First-principles data

At the an independent-particle absorption spectrum (r²SCAN, shifted to HSE06's gap) level, ZnLiAs [P63mc] (gap: HSE06, wavelength: 1550, thickness: 500) shows a calculated absorption onset relative to the band gap of 0.07 eV, a real part of the complex refractive index at 1550 nm of 3.38 and a birefringence Δn at 1550 nm of 0.145.
According to an independent-particle absorption spectrum (r²SCAN, shifted to LDA's gap), ZrMg2S4 [Cmmm] (gap: own, wavelength: 589, thickness: 500) has a calculated absorption onset relative to the band gap of 0.10 eV, a spread in the absorption edge across light polarizations of 1.29 eV, an absorption coefficient at 589 nm of 4.86 per μm and a maximum theoretical power conversion efficiency (PCE) of a solar absorber layer 500 nm thick of 28.6 %.
At the r²SCAN level, CaCdSe4C4N4 [P-1] (gap: own, wavelength: 589, thickness: 500) shows a calculated absorption onset relative to the band gap of 0.16 eV, a calculated Kane parameter E_p for the transition across the lowest direct bandgap of 0.12 eV, a spread in the absorption edge across light polarizations of 0.07 eV, an absorption coefficient at 589 nm of 0.00 per μm, a maximum theoretical power conversion efficiency (PCE) of a solar absorber layer 500 nm thick of 1.6 % and a real part of the complex refractive index at 589 nm of 2.10.
According to an independent-particle absorption spectrum (r²SCAN+rVV10, shifted to HSE06's gap), ScYCl3 [C2/m] (gap: HSE06, wavelength: 1550, thickness: 500) has a calculated absorption onset relative to the band gap of 0.02 eV and a spread in the absorption edge across light polarizations of 0.05 eV.
At the an independent-particle absorption spectrum (r²SCAN, shifted to HSE06's gap) level, Zr3Al4Zn3N10 [R3m] (gap: HSE06, wavelength: 589, thickness: 500) shows a calculated absorption onset relative to the band gap of 1.02 eV and a birefringence Δn at 589 nm of 0.093.
According to an independent-particle absorption spectrum (r²SCAN, shifted to HSE06's gap), BCN [Amm2] (gap: HSE06, wavelength: 589, thickness: 500) has a calculated absorption onset relative to the band gap of 0.00 eV, a spread in the absorption edge across light polarizations of 0.12 eV and a maximum theoretical power conversion efficiency (PCE) of a solar absorber layer 500 nm thick of 32.4 %.
According to r²SCAN, tetragonal zircon VBiO4 [I41/amd] (gap: own, wavelength: 589, thickness: 500) has a calculated absorption onset relative to the band gap of 0.00 eV, a calculated Kane parameter E_p for the transition across the lowest direct bandgap of 2.18 eV, a real part of the complex refractive index at 589 nm of 2.58 and a birefringence Δn at 589 nm of 0.383. When VBiO4 (phase not stated) is measured, the refractive index is 2.45 (at 670 nm, mean index).
At the an independent-particle absorption spectrum (r²SCAN, shifted to HSE06's gap) level, VCs2OF5 [I4mm] (gap: HSE06, wavelength: 228, thickness: 500) shows a calculated absorption onset relative to the band gap of 0.93 eV, a spread in the absorption edge across light polarizations of 0.03 eV, an absorption coefficient at 228 nm of 0.25 per μm, a maximum theoretical power conversion efficiency (PCE) of a solar absorber layer 500 nm thick of 0.0 % and a reciprocal dispersive power of 38.4.
At the an independent-particle absorption spectrum (r²SCAN, shifted to HSE06's gap) level, GeS2 [Pbam] (gap: HSE06, wavelength: 589, thickness: 500) shows a calculated absorption onset relative to the band gap of 0.36 eV, a real part of the complex refractive index at 589 nm of 2.41 and a birefringence Δn at 589 nm of 0.104. Measurements on GeS2 (amorphous) find a refractive index of 2.2 (at 589 nm).
According to an independent-particle absorption spectrum (r²SCAN, shifted to HSE06's gap), NaCa4Nb3S12 [P21/c] (gap: HSE06, wavelength: 589, thickness: 500) has a calculated absorption onset relative to the band gap of 0.01 eV, a real part of the complex refractive index at 589 nm of 2.40 and a birefringence Δn at 589 nm of 0.155.
According to r²SCAN, beta-LiAsSe2 (gap: own, wavelength: 2000, thickness: 500) has a calculated absorption onset relative to the band gap of 0.14 eV, a calculated Kane parameter E_p for the transition across the lowest direct bandgap of 0.53 eV, a spread in the absorption edge across light polarizations of 0.31 eV, an absorption coefficient at 2000 nm of 0.00 per μm and a maximum theoretical power conversion efficiency (PCE) of a solar absorber layer 500 nm thick of 25.8 %.
According to an independent-particle absorption spectrum (r²SCAN+rVV10, shifted to HSE06's gap), tetragonal AuCsI3 perovskite has a calculated absorption onset relative to the band gap of 0.03 eV.
According to an independent-particle absorption spectrum (r²SCAN, shifted to HSE06's gap), ordered K2.5Li0.5Sb [P63/mmc] (gap: HSE06, wavelength: 589, thickness: 50) has a calculated absorption onset relative to the band gap of 0.30 eV, a real part of the complex refractive index at 589 nm of 3.19 and a birefringence Δn at 589 nm of 0.749.
At the an independent-particle absorption spectrum (r²SCAN, shifted to HSE06's gap) level, Ag2KPS4 [I-42m] (gap: HSE06, wavelength: 1064, thickness: 500) shows a calculated absorption onset relative to the band gap of 1.15 eV, a spread in the absorption edge across light polarizations of 0.10 eV, an absorption coefficient at 1064 nm of 0.00 per μm, a maximum theoretical power conversion efficiency (PCE) of a solar absorber layer 500 nm thick of 1.3 %, a real part of the complex refractive index at 1064 nm of 2.33 and a birefringence Δn at 1064 nm of 0.139.
According to an independent-particle absorption spectrum (r²SCAN, shifted to HSE06's gap), BiLiSe2 [R-3m] (gap: HSE06, wavelength: 589, thickness: 500) has a calculated absorption onset relative to the band gap of 0.45 eV, a spread in the absorption edge across light polarizations of 0.49 eV, an absorption coefficient at 589 nm of 1.32 per μm, a maximum theoretical power conversion efficiency (PCE) of a solar absorber layer 500 nm thick of 20.7 %, a real part of the complex refractive index at 589 nm of 4.12 and a birefringence Δn at 589 nm of 0.332.
According to an independent-particle absorption spectrum (r²SCAN+rVV10, shifted to HSE06's gap), Na2CuAs [Cmcm] (gap: HSE06, wavelength: 589, thickness: 500) has a calculated absorption onset relative to the band gap of 0.34 eV, a spread in the absorption edge across light polarizations of 0.49 eV, an absorption coefficient at 589 nm of 28.26 per μm, a maximum theoretical power conversion efficiency (PCE) of a solar absorber layer 500 nm thick of 25.3 % and a birefringence Δn at 589 nm of 1.704.
At the an independent-particle absorption spectrum (r²SCAN, shifted to HSE06's gap) level, WBaO2F4 [Cm] (gap: HSE06, wavelength: 589, thickness: 500) shows a calculated absorption onset relative to the band gap of 0.19 eV, a real part of the complex refractive index at 589 nm of 1.74 and a birefringence Δn at 589 nm of 0.209.
At the an independent-particle absorption spectrum (r²SCAN, shifted to HSE06's gap) level, In3ScBr6 [R-3] (gap: HSE06, wavelength: 589, thickness: 500) shows a calculated absorption onset relative to the band gap of 0.31 eV, a spread in the absorption edge across light polarizations of 0.02 eV, an absorption coefficient at 589 nm of 0.00 per μm, a maximum theoretical power conversion efficiency (PCE) of a solar absorber layer 500 nm thick of 3.0 %, a real part of the complex refractive index at 589 nm of 2.33 and a birefringence Δn at 589 nm of 0.040.
At the an independent-particle absorption spectrum (r²SCAN+rVV10, shifted to HSE06's gap) level, Mg6Al6As8S15 [P2/m] (gap: HSE06, wavelength: 589, thickness: 500) shows a calculated absorption onset relative to the band gap of 0.01 eV, a real part of the complex refractive index at 589 nm of 2.73 and a birefringence Δn at 589 nm of 0.397.
At the an independent-particle absorption spectrum (r²SCAN+rVV10, shifted to HSE06's gap) level, IrGa3SeS2 [Cm] (gap: HSE06, wavelength: 589, thickness: 500) shows a calculated absorption onset relative to the band gap of 0.35 eV, a spread in the absorption edge across light polarizations of 0.05 eV, an absorption coefficient at 589 nm of 0.00 per μm and a maximum theoretical power conversion efficiency (PCE) of a solar absorber layer 500 nm thick of 7.0 %.
According to an independent-particle absorption spectrum (r²SCAN, shifted to G0W0's gap), CrVO4-type InPO4 has a calculated absorption onset relative to the band gap of 1.62 eV.
According to an independent-particle absorption spectrum (r²SCAN+rVV10, shifted to HSE06's gap), Cs3S4I9 [P2] (gap: HSE06, wavelength: 589, thickness: 500) has a calculated absorption onset relative to the band gap of 0.02 eV, a real part of the complex refractive index at 589 nm of 2.40 and a birefringence Δn at 589 nm of 0.896.
According to r²SCAN+rVV10, HgYKTe3 [Cmcm] (gap: own, wavelength: 2000, thickness: 500) has a calculated absorption onset relative to the band gap of 0.26 eV, a calculated Kane parameter E_p for the transition across the lowest direct bandgap of 1.04 eV, a spread in the absorption edge across light polarizations of 0.21 eV, an absorption coefficient at 2000 nm of 0.00 per μm, a maximum theoretical power conversion efficiency (PCE) of a solar absorber layer 500 nm thick of 26.8 % and a real part of the complex refractive index at 2000 nm of 2.90.
At the an independent-particle absorption spectrum (r²SCAN, shifted to HSE06's gap) level, ilmenite-type VCuO3 [R-3] (gap: HSE06, wavelength: 589, thickness: 500) shows a calculated absorption onset relative to the band gap of 0.03 eV, a real part of the complex refractive index at 589 nm of 3.97 and a birefringence Δn at 589 nm of 0.321.